Simulation summary

| formula | case | functional | remark | E_vac − E_CBM [eV] |
|---|---|---|---|---|
| Mo2Te3S | sheet, +4.8% biaxial strain in its plane | PBEsol | doubtful | 4.2 |